Computed values

r2SCAN meta-GGA gives an O atom (bonded to 3 In and 1 Zn; 2.80 Å from the defect) at interstitial H (charge -1; as H on metal; nearest metals Zn at 1.6 Å, Zn at 1.7 Å, Zn at 2.9 Å, Zn at 3.1 Å and In at 3.3 Å) in low-density a-InGaZnO4 (ρ = 5.53 g/cm³) (remark: not checked against measurements; a learned potential made the glass; usually not the lowest form at this charge; without the cell's charged background, about 0.2 eV higher per unit of positive charge; with the core hole its sign may differ) a ΔE_B(O 1s, initial state) with respect to the pristine-film O average of -0.27 eV and an initial-state O 1s core-level binding energy shift relative to the same atom in the defect-free structure of -0.18 eV.
transition-state theory on HSE06-D3(BJ)//r2SCAN+rVV10 with a ωB97M-V cluster correction predicts that the etch step (*O)3Si(OCH3) + H2O(g) → (*O)2Si(OCH3)(OH) + *OH (H2O breaking the Si-O back bond) on OH-terminated SiO2(101) (α-cristobalite, single silanols, 4.9 OH nm⁻²) (in-plane cell area of 1.63 nm²) (remark: r2SCAN+rVV10 missed its lab check on barriers) has a log10(r/s⁻¹) for barrier crossing per vacant site from the gas at 1 Torr and 25 °C of -18.8, a log10(r/s⁻¹) for barrier crossing per vacant site from the gas at 1 Torr and 250 °C of -10.0, a log10(r/s⁻¹) for barrier crossing per vacant site from the gas at 1 Torr and 600 °C of -5.2, a log10(k/s⁻¹) for barrier crossing from the adsorbed state at 25 °C of -18.1, a log10(k/s⁻¹) for barrier crossing from the adsorbed state at 250 °C of -5.1 and a log10(k/s⁻¹) for barrier crossing from the adsorbed state at 600 °C of 1.9.